Simulation summary

| Compound | Symmetry | Theory | Remark | Mixing enthalpy with respect to P-3m1 Sr3HfFe2O9 and P-3m1 Sr3HfRu2O9 [meV per atom] |
|---|---|---|---|---|
| Sr3HfFeRuO9 | P3m1, No. 156 | PBEsol | doubtful: the cell and its end members may not have kept one structure | 0.268 |